[r2SCAN+rVV10] tetragonal (P42/nmc) HfO2:Y,H with Y at a cation-site fraction of 3.12% and H at an anion-site fraction of 1.56%, fully relaxed, single Hf31YO63H SQS: cell volume per cation = 33.07 Å3